Calculated properties

Crystal; Symmetry; System; Method; Remark; Surface formation energy [J/m2]
Al1 Cr1 Cu1(110); P4/nmm, tetragonal; 8.3 Å thick layer; hybrid DFT (HSE06); doubtful: it includes the strain energy of another functional's geometry; 1.96
NiAu2; C2/m; (001) surface, 20.1 Å film; EAM (force field); -; 1.13
Mo5 Ta2(10-11); R-3m, rhombohedral; 11.4 Å thick layer; r2SCAN+SOC; -; 3.45
Cu2 Hf3 Ru1(101); P4/mmm, tetragonal; 9.1 Å thick layer; DFT (PBEsol); -; 2.31
Si4 Ti2 V3(100); P2_1/c, monoclinic; 12.1 Å thick layer; PET-OMat-S (machine-learned potential); -; 2.11
NdRh2B2C; I4/mmm; (100) surface, 3.8 Å film; DFT (PBEsol); -; 2.03
Ag3 Ca1 Sr2(10-10); P-3m1, trigonal; 13.9 Å thick layer; r2SCAN+SOC; doubtful: it includes the strain energy of another functional's geometry; 0.64
Sc1 Se1 Te1(010); Cmcm, orthorhombic; 21.7 Å thick layer; r2SCAN+rVV10; -; 0.67
Mg4 Pt5 Ti1(110); P4/mmm, tetragonal; 6.2 Å thick layer; r2SCAN+SOC; doubtful: it includes the strain energy of another functional's geometry; 1.56
Au1 Cd1 Rb1 S2(001); Pcca, orthorhombic; 10.4 Å thick layer; DFT (PBEsol); -; 0.55
CuIn2AsSe2; I-4m2; (100) surface, 4.2 Å film; DFT (PBEsol); -; 0.39
Al1 In1 Mg4 Pt2(11-20); P-6m2, hexagonal; 11.2 Å thick layer; HSEsol; doubtful: it includes the strain energy of another functional's geometry; 1.25
Ir8 Ru1(110); I4/mmm, tetragonal; 17.2 Å thick layer; HISS; doubtful: it includes the strain energy of another functional's geometry; 3.65
orthorhombic Ti3Sn(010); -; 15.6 Å thick layer; HSEsol; doubtful: it includes the strain energy of another functional's geometry; 1.92
IrNi3; P4/mmm; (110) surface, 9.2 Å film; HISS; doubtful: it includes the strain energy of another functional's geometry; 1.00
K2CdGeSe4; I-42m; (001) surface, 13.6 Å film; DFT (PBEsol); -; 0.71
Hf1 O8 Ru1 W2(010); Cmm2, orthorhombic; 10.3 Å thick layer; hybrid DFT (HSE06); doubtful: it includes the strain energy of another functional's geometry; 1.01
Be1 O1(110); F-43m, cubic; 10.8 Å thick layer; DFT (LDA); -; 1.87
Ag2 Al2 Cu1(10-11); R-3m, rhombohedral; 9.9 Å thick layer; DFT (LDA); doubtful: it includes the strain energy of another functional's geometry; 1.28
Hf2AlC MAX phase(10-10); -; 11.2 Å thick layer; r2SCAN+D3(BJ); doubtful: it includes the strain energy of another functional's geometry; 2.83
Ag1 Al3(100); P4/nmm, tetragonal; 7.2 Å thick layer; hybrid DFT (HSE06); doubtful: it includes the strain energy of another functional's geometry; 1.00
B4 Sc1(100); P4/mbm, tetragonal; 6.9 Å thick layer; hybrid DFT (HSE06); doubtful: it includes the strain energy of another functional's geometry; 2.59
Cd3 S2 Se2 Zn1(010); Amm2, orthorhombic; 15.8 Å thick layer; DFT (PBEsol); -; 0.33
CuAl4; R-3m; (10-11) surface, 9.7 Å film; DFT (r2SCAN); -; 1.03
BaAgCrTe3; P21/m; (001) surface, 9.5 Å film; WC; doubtful: it includes the strain energy of another functional's geometry; 0.46
Ag1 Ir2 Mg6(11-20); P-3m1, trigonal; 4.5 Å thick layer; MACE-MPA-0 (machine-learned potential); -; 0.83
A-type Sm2O3(0001); -; 5.8 Å thick layer; DFT (PBEsol); -; 0.83
N1 Zr2(001); I4_1/amd, tetragonal; 11.9 Å thick layer; vdW-DF; doubtful: it includes the strain energy of another functional's geometry; 1.66
Cu4 Ga2 Sc1 Zr1(11-20); P-6m2, hexagonal; 10.4 Å thick layer; BEEF-vdW; doubtful: it includes the strain energy of another functional's geometry; 1.55
V4Mo; R-3m; (0001) surface, 17.4 Å film; hybrid DFT (HSE06); doubtful: it includes the strain energy of another functional's geometry; 3.23
Au1 Nb1 Rh1(100); I4mm, tetragonal; 8.4 Å thick layer; DFT (LDA); doubtful: it includes the strain energy of another functional's geometry; 2.83
Mg1 N2 Zr1(001); Pnma, orthorhombic; 11.1 Å thick layer; hybrid DFT (HSE06); -; 1.51